[RPBE] scheelite-type potassium perruthenate (001) surface (remark: relaxed again to a c axis 11% longer than its try's): adsorption energy of O by RPBE = 3.58 eV
[the study of a defect (r²SCAN, against HSE06's band edges)] GeSi3 [P-4m2, No. 115], Na interstitial: defect's formation energy in mid-gap, under the growth that favours it = 1.69 eV, interstitial's formation energy in mid-gap, from its element = 1.26 eV
[r²SCAN+rVV10] As7Ge4InRb2 (100) surface [Pmn21, No. 31]: ionization potential = 3.67 eV
[r2SCAN] GaZn3 [Pm-3m, No. 221]: volume = 15.1 Å³/atom